First-principles data

An O atom (in C2H4O; bonded to C, and to Si of the surface) of reacted MeCHO (inserted into a surface Si-O bond) on amorphous SiO2 with 4.1 F per nm² (coverage 0.69 per nm²) was studied in r2SCAN+rVV10 (remark: one small patch, and a learned potential made the glass; the surface is metastable, as it has a lower form; other products may be lower), where its interatomic distance between bonded O and C atoms equals 1.41 angstrom, its adsorbate–surface O–Si bond length equals 1.62 angstrom and its vertical distance above the highest heavy atom of the adsorbate-free surface equals -2.1 angstrom.

an isolated pair of neutral H and Mn atoms (lowest electronic state found, spin-unrestricted) was studied in scalar-relativistic MP2 (remark: less sure, as one determinant describes the pair poorly; unlike r2SCAN's), where its net unpaired electron count at an internuclear distance of 1.3 Å equals 6.

Within DFT (PBEsol), the band of the Si-H stretch of SiH2 bonded to two Si (the lower in wavenumber of 2 such; one mode per cell) at the reacting site before the step Cl* + H* → HCl(g) (with one atom from each of two neighbouring top atoms that aren't dimerised (SiH-Cl and SiH-H); each site atom also has an outer H) on otherwise H-terminated Si(001)-2×1 (2.4 nm² cell) is found to have a mean internuclear distance r of the bonds taking part in the stretch of 1.508 angstrom.

the aqueous cleavage of the Zr-N bond of ZrF3-NHZr(OH)3 (a cluster model of the oxidised surface of a nitride of Zr) by HF (3 further explicit waters, etchant at 1 mol/L, a path on which the metal first binds the new group) was studied in ωB97M-V/SMD//B3LYP-D4 (remark: this method missed its lab check; includes the metal's uptake of water; the metal may hold too few waters; forms with a further bridge, which can be much lower, were left out), where its Gibbs free energy of association of the separated reactants into the reactant complex at 25 °C equals -152.6 kJ mol⁻¹, its ΔG‡(TS1) vs. separated reactants (Zr–F formation, 25 °C) equals -127.3 kJ mol⁻¹, its Gibbs energy with respect to the infinitely separated reactants of the intermediate with the bond intact and a new group other than water coordinated to the metal at 25 °C equals -215.3 kJ mol⁻¹, its ΔG(isolated reactants → transition state 2) for cleavage of the Zr–N bond at 25 °C equals -154.4 kJ mol⁻¹ and its ΔG of the product complex vs. separated reactants (25 °C) equals -247.6 kJ mol⁻¹.

Within vdW-DF2, BH3 on unpassivated TiN(100) (coverage 0.86 per nm², intact) is found to have a shortest B(adsorbate)-N(surface) bond length of 1.56 angstrom.

Within PBEsol ΔSCF on r2SCAN+rVV10 geometries, a Cl atom (in ClH2Si; bonded to Si, and to Al of the surface) of reacted SiH2Cl2 (split into ClH2Si (on Al) and Cl (on Al)) on bare Al(111) (coverage 0.91 per nm²) (remark: not checked against measurements; other products may be lower) is found to have a Cl 2p3/2 binding energy plus the adsorbate-free surface's work function minus the 2p3/2 binding energy of Cl bonded to Si in gaseous SiH2Cl2 of -2.97 eV.

An O atom (bonded to 2 In and 2 Ga; 3.44 Å from the defect) at interstitial H (charge +1; as a hydroxyl; nearest metals In at 2.6 Å, Ga at 2.8 Å, In at 2.8 Å, Ga at 3.0 Å and Ga at 3.0 Å) in indium gallium oxide (amorphous, 1 In per 1 Ga) was studied in LAK on r2SCAN geometries (remark: such values missed their lab check; a learned potential made the glass), where its ¹⁷O quadrupolar coupling constant C_Q equals 3.90 MHz.

Within HSE06-D3(BJ)//r2SCAN+rVV10, the etch step (*Br)2(*O)3AlBr → the surface without it + AlBr3(g) (AlBr3 leaving; once the site has reacted with 3 HBr) on bare (0001)-oriented α-Al2O3 surface (1.37 nm² cell) (remark: not checked against measurements; the products lie above the transition state; the saddle covers only part of the step) is found to have an activation energy of 2.41 eV.

Within LAK on r2SCAN geometries, a Zn atom (neighbours O at 1.94, 1.95, 2.05, 2.18 and 2.36 Å; nearest metal Zn at 2.74 Å; 4.52 Å from the defect) at interstitial H (charge 0; as H on metal; nearest metals Zn at 1.7 Å, Zn at 1.7 Å, Zn at 2.6 Å, Zn at 2.7 Å and Zn at 3.0 Å) in a-InGaZnO4 (cooling rate 270 K/ps) (remark: a learned potential made the glass; the isotropic part lacks core polarization; this form is never the stable one in HSE06) is found to have an isotropic part of the ⁶⁷Zn hyperfine interaction of -11.7 MHz, a zinc-67 principal hyperfine parameter A of smallest magnitude of -7.3 MHz, a principal value of A(⁶⁷Zn) with the second-largest magnitude of -11.4 MHz and a principal value of A(⁶⁷Zn) with the largest magnitude of -16.3 MHz.

Within r2SCAN meta-GGA, HfO2 in the tetragonal P42/nmc phase with 6.25% aluminum and 6.25% phosphorus substitution on the cation sublattice (stress-free, one quasi-random Hf28Al2P2O64 cell) (remark: the same calculation in r2SCAN+rVV10 missed its lab check; the tetragonal cell is distorted, and is tetragonal only on average) is found to have a mean strain-clamped static permittivity, electronic plus ionic of 27.3, a minimum principal static dielectric constant (clamped, constant strain) of 19.3, an intermediate principal static dielectric constant at constant strain of 29.1 and a highest principal component of the static clamped-strain permittivity of 33.3.

the reaction 1/2 CoSi(s) + SiH2Cl2(g) → 1/2 CoSi2(s) + 1/2 SiCl4(g) + H2(g) was studied in optB88-vdW//rev-vdW-DF2 (remark: not checked against measurements), where its electronic contribution to the reaction energy equals -0.14 eV, its reaction Gibbs energy at 200 °C with all gaseous species at partial pressures of 1 bar equals -0.33 eV, its reaction Gibbs energy at 300 °C with all gaseous species at partial pressures of 1 bar equals -0.36 eV and its reaction Gibbs energy at 400 °C with all gaseous species at partial pressures of 1 bar equals -0.39 eV.

Tetrakis(dimethylamido)hafnium adsorbed on a full inhibitor layer of 3-hexyne (bound by hexyne + H* → C6H11*; 2.8 per nm²), less one molecule per cell, on Cu2O(100) with 5.6×10¹⁴ cm⁻² bridging OH (copper native oxide model) (1.43 nm² cell) was studied in r2SCAN+rVV10, where its interatomic distance of the closest molecule–surface hydrogen–hydrogen pair equals 1.91 angstrom, its z-position of the precursor Hf relative to the top heavy atom of the undisturbed layer equals 1.1 angstrom and its net molecular charge in the adsorbed state (Bader partitioning) equals 0.01 e.

(Mg, Zr)-codoped w-AlN with Mg on 12.5% and Zr on 12.5% of cation sites (stress-free, one quasi-random Al36Mg6Zr6N48 cell, single domain) was studied in DFT-LDA (remark: not checked against measurements), where its e33 piezoelectric coefficient equals 2.70 C/m2, its e31 piezoelectric coefficient equals -0.83 C/m2, its e15 piezoelectric coefficient equals -0.32 C/m2 and its thin-film piezoelectric stress constant e31,f (clamped) equals -2.29 C/m2.

An O atom (bonded to 3 Ga; 3.69 Å from the defect) at interstitial H (charge +1; as a hydroxyl; nearest metals Ga at 2.4 Å, Ga at 2.4 Å, Ga at 2.7 Å, Ga at 2.7 Å and Ga at 2.7 Å) in amorphous Ga2O3 (a-Ga2O3) was studied in HSE06 on r2SCAN geometries (remark: such values missed their lab check; a learned potential made the glass), where its ¹⁷O quadrupolar coupling constant C_Q equals 6.04 MHz.

Within ωB97M-V/SMD//B3LYP-D4 with no outer waters, [Sc(NH2OH)(H2O)6]³⁺(aq) (capped octahedral, singlet, ligand bound by 1 O on N, protonated at amine N; ligand, in any protonation state: hydroxylamine) is found to have a Wiberg bond order from Sc to the ligand's O on N of 0.60, a lowest Sc–OH2 Wiberg bond index of 0.30 and a maximum Sc–OH₂ Wiberg bond index of 0.36.

the reaction CH3OH* → CH2OH* + H* on Ru(0001) precovered with 1.3 (EtCp) per nm² (1.59 nm² cell) was studied in rev-vdW-DF2 (remark: this method missed its lab check on clean surfaces' barriers), where its reaction barrier measured from the adsorbed reactant equals 0.74 eV and its reverse barrier height, E_b,rev, from products at infinite separation on the surface equals 0.98 eV.

Within r2SCAN-D4/SMD//B3LYP-D4, the aqueous oxidation of the Si-Si bond of Si(SiH3)(PH2)(OH)-SiH3 (a cluster model of silicon with phosphorus) by HO2⁻ (3 further explicit waters, etchant at 1 mol/L, multistep oxidation) (remark: this method missed its lab check) is found to have a Gibbs free energy of association of the separated reactants into the reactant complex at 25 °C of -22.2 kJ mol⁻¹, a ΔG‡(TS1) vs. separated reactants (Si–O formation, 25 °C) of 17.2 kJ mol⁻¹, a G(adduct intermediate) − G(separated reactants) at 25 °C of -6.9 kJ mol⁻¹, a free energy of the second transition state (Si–O bond forming, Si–Si and O–O bonds breaking, hydrogen transfer) with respect to the isolated reactants at 25 °C of -13.6 kJ mol⁻¹ and a ΔG of the product complex vs. separated reactants (25 °C) of -531.6 kJ mol⁻¹.

Within r2SCAN+rVV10, the etch step (*Ge)2GeF2 + HF(g) → (*Ge)GeF3 + *GeH (HF breaking the Ge-Ge back bond; once the site has reacted with 1 F2) on Si0.5Ge0.5(100)-(2×1), with one F on each dimer atom (1.22 nm² cell) (remark: one random arrangement of the alloy) is found to have a d(Ge–F) of the new bond in the product of 1.75 angstrom and a d(Ge–H) of the new bond in the product of 1.53 angstrom.

the gas-phase reaction ZrBr4 → ZrBr3 + Br was studied in ωB97M(2)//PBE0-D3(BJ) (remark: not checked against measurements), where its BDE at 298 K equals 406.5 kJ mol⁻¹.

Within PBE0-D3(BJ)//ωB97X-D3(BJ), the gas-phase dissociative electron attachment e⁻ + InMeBr2 → InBr2⁻ + CH3 (remark: not checked against measurements) is found to have a reaction threshold energy from thermochemistry at 0 K of -0.71 eV.

Within r2SCAN meta-GGA, CsCl-type IrAl with its (110) face coated by a thin layer of melt-quenched Al2O3 (layer of 49 atoms per nm², mean of 2 samples, 101 Å² surface cell) (remark: a learned potential made the layer) is found to have a mean aluminum–aluminum bond length between added atoms and the underlying surface of 2.80 angstrom, a mean Al-O bond length between added atoms and substrate of 1.91 angstrom and a mean Ir-Al bond length between added atoms and substrate of 2.50 angstrom.

Within r2SCAN-D4//ωB97X-D3(BJ), the gas-phase dissociation SiF(OEt) → Si(OEt) + F (remark: not checked against measurements) is found to have a 0 K bond dissociation energy of 6.40 eV.

Within r2SCAN+rVV10, the reaction [C5H13O2Si]* + HfCl4 → Cl* + [C5H13O2Si]HfCl3* at a full inhibitor layer of trimethoxy(propyl)silane (bound by Si(nPr)(OMe)3 + H* → SiC5H13O2* + CH4O; 2.3 per nm²), less one molecule per cell, on m-ZrO2(-111) hydroxylated with 4.5 bridging OH nm⁻² (1.33 nm² cell) (remark: not checked against measurements; other bonds change too) is found to have a ΔE_rxn (separated reactants → adsorbed products) of -1.21 eV.

N2_ad → 2 N_ad on Rh(111) with a preadsorbed N layer of 6.0 atoms nm⁻² (1.01 nm² cell) was studied in RPBE//rev-vdW-DF2 (remark: the layer has a lower arrangement that the search missed), where its reaction barrier measured from the adsorbed reactant equals 3.36 eV, its apparent activation barrier, referenced to the gas-phase reactant equals 3.28 eV and its transition-state energy relative to that on the clean surface, both referenced to the gas phase equals 0.90 eV.

Antisite nitrogen on the aluminum sublattice (N_{Al}) in wurtzite AlN (charge +3, spin 1/2, about Cs symmetry, nucleus: Al with 4 N at 1.86 to 1.89 Å, 1.88 Å from the atom with the most spin, mean of 2 alike) was studied in HSE06 hybrid DFT, where its quadrupole coupling constant C_Q(²⁷Al) equals -4.19 MHz, its asymmetry parameter η equals 0.30, its ∫(ρ↑ − ρ↓) dV over the atom's Voronoi cell equals 0.001 electrons, its s-orbital spin population in the atom's PAW sphere equals -0.003 electrons, its p-projected spin magnetization within the atom's PAW sphere equals -0.005 electrons and its d-projected spin magnetization within the atom's PAW sphere equals 0.005 electrons.

4% biaxially tensile-strained free-standing ML 2H-WS2 containing one Nb_W defect was studied in HSE06 hybrid DFT, where its thermodynamically stable charge state with the Fermi level at mid-gap equals -1 e, its upper end of the range of stable charges equals 0.00 e and its lowest stable charge state equals -1 e.

the gas-phase reaction Al(N(CH3)2)2I → Al(N(CH3)2)(CH3N)I + CH3 was studied in r2SCAN+rVV10//PBE0-D3(BJ) (remark: not checked against measurements), where its heat of reaction, ΔH, at 298 K equals 327.0 kJ mol⁻¹.

Oxygen substituting for nitrogen (O_{N}) in beta-Si3N4 (2c (on the threefold axis) N site, charge -1, no free-carrier scattering, averaged over directions) was studied in PBEsol (partly with r2SCAN force constants) + T-matrix and Boltzmann transport (remark: the same calculation in r2SCAN missed its lab check on dopants that give free carriers; the defect's scattering is probably a little low; this method makes the pure crystal's conductivity far too high; a defect's relative effect may be much too large), where its concentration of defects at which the phonon thermal conductivity at 300 K falls by 10% equals 9.4e+18 cm^-3 and its concentration of defects at which the phonon thermal conductivity at 300 K falls by 50% equals 1.5e+20 cm^-3.

the reaction H2* → 2 H* on Mo(110) precovered with 10.7 F per nm² (1.12 nm² cell) was studied in rev-vdW-DF2 (remark: the layer has a lower arrangement that the search missed), where its breaking H–H bond length in the transition state equals 1.02 angstrom, its magnitude of the imaginary vibrational wavenumber at the saddle point, slab kept rigid equals 600 1/cm, its Bader charge on the adsorbate in the transition state (net) equals -0.23 e and its zero-point energy contribution to the forward activation barrier equals -0.08 eV.

Within r2SCAN+rVV10, one Na atom on free-standing monolayer 1H-MoS2 with one S vacancy in the upper face (where it lands from above) (remark: this method missed its lab check) is found to have a height above the mid-plane of the sheet of 2.78 angstrom.

the gas-phase dissociative ionization e⁻ + ZrF4(OMe2) → ZrF3(OMe2)⁺ + F + 2 e⁻ was studied in ωB97M-V//ωB97X-D3(BJ) (remark: not checked against measurements), where its reaction threshold energy from thermochemistry at 0 K equals 12.51 eV.

Within PBEsol + a Boltzmann size-effect model, NbRh intermetallic (Pmma, orthorhombic) ((011) top surface, current along [01-1], single crystal with fully diffuse surfaces) (remark: not checked against measurements; its bulk resistivity comes from a calculation that missed its lab check; the lattice has imaginary phonons at 295 K in one or more functionals) is found to have an electrical resistivity at T = 295 K for a square cross-section interconnect line with 5 nm width of 40.6 micro-ohm cm, an electrical resistivity at T = 295 K for a square cross-section interconnect line with 10 nm width of 33.5 micro-ohm cm and an electrical resistivity at T = 295 K for a square cross-section interconnect line with 20 nm width of 30.1 micro-ohm cm.